DFT results

[PBE] Sn2Si3C5 [Cm], neutral tin vacancy (site 1 of 2), 30-atom cell, from the pure elements: defect formation energy = 4.92 eV
[PBEsol] Y2Al3SnSi [Cm], (010) facet, 6.2 Å film: density of states within about 0.2 eV of the Fermi level = 0.626 states/eV per atom
[BLYP] PdIn [Pm-3m], (110) facet, 13.8 Å film: work function = 4.02 eV
[rSCAN] Ti2Si2N4SO [Cm]: calculated band gap = 2.31 eV